Computed values

the reaction N2H4* → NH2NH* + H* on Mo(110) precovered with 12.5 NH per nm², 1.12 nm² cell by rev-vdW-DF2 (remark: this method missed its lab check on clean surfaces' barriers; the barrier may be too high, as the path starts above the reactants' lowest state) => activation barrier from the adsorbed reactant 0.99 eV, reverse activation barrier from the separately adsorbed products 1.52 eV, energy of the transition state less that on the clean surface, both relative to the gas 1.41 eV
t-ZrO2 (space group P42/nmc) co-doped with 6.25% Y and 6.25% Ga on cation sites plus 3.12% compensating V_O per O site, stress-free, Zr28Y2Ga2O62 SQS supercell, one configuration by LDA (remark: the same calculation in r2SCAN+rVV10 missed its lab check) => mean static permittivity (at fixed strain) 30.2, lowest principal static permittivity (at fixed strain) 26.5, middle principal static permittivity (at fixed strain) 28.4, highest principal static permittivity (at fixed strain) 35.5